Calculated properties

formula	symmetry	case	method	remark	result
C2H5(ads) → CH3CH(ads) + H(ads) on Al3Ti(110) (Al termination, C precoverage 10.7 nm⁻²)	-	cell cross-section 1.4 nm^2	rev-vdW-DF2	this method missed its lab check on clean surfaces' barriers; the layer has a lower arrangement that the search missed; the barrier may be too high, as the path starts above the reactants' lowest state; the surface itself rearranges; counts from the reactant's rearranged layer; the top may be too high, as its layer is in a higher form than the reactant's; may include a further rebuilding of the surface	ΔΔE_TS (covered − clean, each vs. gas phase) -0.16 eV
N on O's site near the interface of amorphous Al2O3 on amorphous InGaZnO4	-	6.5 Å into the amorphous InGaZnO4 from interface 1	hybrid DFT (HSE06)	one site in one model; a metastable level; the glass itself may hold the carrier; includes a wider rearrangement of the stack; this method missed its lab check	ε(+4/+3) − E_VBM, a-InGaZnO4 0.82 eV
wurtzite AlN	P63mc	Hf on Al's site next to O on N's site, charge -1, spin 1/2, about Cs symmetry, nucleus: O with 3 Al at 1.78 to 1.94 Å and 1 Hf at 2.08 Å, part of the defect, 2.08 Å from the atom with the most spin	r2SCAN on HSE06 geometries	-	nuclear quadrupole coupling constant of ¹⁷O 2.56 MHz; Voronoi atomic spin population ρ 0.018 electrons
magnesium zinc oxide (MgZnO2)	Pmc21	Zn-site Co (Co_Zn), alloy with ordered site occupancies	hybrid DFT (HSE06)	a further charge may be stable; this method missed its lab check	highest stable charge q 1 e; minimum stable charge state 0.00 e
cubic boron nitride	-	B-site Cr (Cr_B), charge -2, spin 5/2, about Td symmetry, nucleus: N with 4 B at 1.53 to 1.58 Å, 4.0 Å from the atom with the most spin, mean of 12 alike	PBEsol on HSE06 geometries	-	¹⁴N isotropic hyperfine coupling constant 2.56 MHz; axial part b of the ¹⁴N hyperfine interaction (A∥ = a_iso + 2b) 0.15 MHz; quadrupolar coupling constant C_Q for nitrogen-14 -0.54 MHz; Voronoi atomic spin population ρ 0.012 electrons
H-terminated Si(100)-(2×1) (one H per dimer atom)	-	gain peak (mostly the Si-H stretch of SiH bonded to three Si; the highest in wavenumber of 3 such) in the infrared difference spectrum (after less before, reacting groups only, field normal to the surface, 20 cm-1 line width) of the step Si-H* + Ir(acac)3 → Si-Ir(acac)2* + Hacac, supercell cross-section 1.2 nm²	r2SCAN+rVV10	the product may have lower forms	vibrational frequency in the harmonic approximation 2262 cm-1
gaseous As(NMe2)	-	name: (dimethylamido)arsenic	G0W0@ωB97X-D3(BJ)//ωB97X-D3(BJ)	not checked against measurements; a ground state's spin is unsure	ionisation energy of occupied level 1, counted from the highest, degenerate levels grouped 7.2 eV; ionisation energy of occupied level 2, counted from the highest, degenerate levels grouped 8.6 eV; ionisation energy of occupied level 3, counted from the highest, degenerate levels grouped 9.0 eV; ionisation energy of occupied level 4, counted from the highest, degenerate levels grouped 10.2 eV; ionisation energy of occupied level 5, counted from the highest, degenerate levels grouped 11.4 eV; ionisation energy of occupied level 6, counted from the highest, degenerate levels grouped 12.1 eV
initially clean GaAs(110) after adsorption of 1.5 F atoms per nm²	-	reaction 1/2 F2(g) → F(surface), 1.35 nm^2 surface supercell	HSE06//r2SCAN+rVV10	r2SCAN+rVV10 missed its lab check on metals; a rebuilt layer, which a real surface needn't reach	coverage-averaged reaction energy, 0 → this coverage -3.08 eV